According to r2SCAN+SOC, CaPdRhP2 [I-4m2] (using the CaPdNiP2 cell parameters) has an electronic density of states near the Fermi level (within about 0.2 eV) of 0.451 states/eV per atom.

At the DFT-r2SCAN level, NaCdAsO4 [I-4] (on the lattice of NaZnAsO4) shows a mean nearest-neighbour distance of 1.851 Å and an average nearest-neighbor distance at the 4-coordinate Cd site of 2.146 Å.

At the DFT-r2SCAN level, γ-CuTi-type TiAg (shear strain of +2.4% between the [100] and [001] directions) shows an electronic density of states near the Fermi level (within about 0.2 eV) of 0.407 states/eV per atom, an average band velocity magnitude at E_F of 4.381 10⁵ m/s, an E_strained − E_unstrained of 1.928 meV/atom and a shear stress of 1.493 GPa.

At the DFT-PBEsol level, rock-salt YSb [Fm-3m] shows a ν (Hill average) of 0.263, a polycrystalline longitudinal elastic wave velocity v_l of 4.348 km s⁻¹, a transverse acoustic velocity v_T in polycrystalline form of 2.466 km s⁻¹ and a Θ_D (elastic) of 267.0 K.